Calculated properties

a single Cr adatom on Al(110) | r2SCAN+rVV10 | distance to the nearest Al atom (at the easiest hop's saddle) 2.53 Å | height above the clean surface's outermost atom (at the easiest hop's saddle) 1.11 Å | Bader charge (at the easiest hop's saddle) -0.07 e | magnitude of its Hirshfeld spin moment (at the easiest hop's saddle) 4.12 μB